Calculations on monoclinic yttrium aluminum silicide Y2Al3Si2 [No. 12] with DFT-r2SCAN yield an average Bader charge of Y of 1.48 e, an average Bader charge of Al of 0.27 e and an average Bader charge of Si of -1.89 e.
With DFT-r2SCAN, we obtain for monoclinic Ni-Au-Zn compound NiAu8Zn2 [No. 12] a magnetic moment of 0.0 μB per atom.
With DFT-r2SCAN, we obtain for tetragonal La-Y-Ag compound LaY2Ag [No. 99] an electron population outside the atomic regions per formula unit of 0.15.
Calculations on cubic Co-Ga compound Co7Ga [No. 225] with DFT-r2SCAN yield an absorption cross section per unit volume of a small sphere in water from 400 to 700 nm of 16 μm²/μm³ and an absorption cross section per unit volume of a small sphere in water from 700 to 1350 nm of 3.7 μm²/μm³.
Calculations on hexagonal Zr-Ru-Rh-Ga compound Zr3RuRh2Ga3 [No. 189] with DFT-r2SCAN yield a plasma frequency ωp of 2.62 eV, a square root of the mean-square Fermi velocity of 2.77 ×10⁵ m/s, a figure of merit ρ0λ of 22.7 ×10⁻¹⁶ Ω m², an ωp,min of 2.34 eV, a maximum Drude plasma frequency of 2.75 eV and a ρλ along the most favorable axis of 21.0 ×10⁻¹⁶ Ω m².
Calculations on monoclinic Co-Rh-Pt compound CoRh6Pt2 [No. 12] with DFT-r2SCAN yield a volume per atom of 14 Å³ per atom.
Calculations on tetragonal Y-Zr-Au-Zn compound YZrAu4Zn2 [No. 123] with DFT-r2SCAN (remark: metallic, and in good metals electrons carry most of the heat) yield a B/G of 15.9, a compressional wave velocity of 3.26 km s⁻¹, a shear wave velocity of 0.78 km s⁻¹, an average sound velocity of 0.90 km s⁻¹, a θD of 101 K and a minimum lattice contribution to the thermal conductivity of 0.38 W m⁻¹ K⁻¹.
With DFT-HSE06, we obtain for tetragonal cesium neodymium niobium oxide CsNdNb2O7 [No. 123] (remark: 4f levels left out) a computed lowest direct bandgap of 3.26 eV.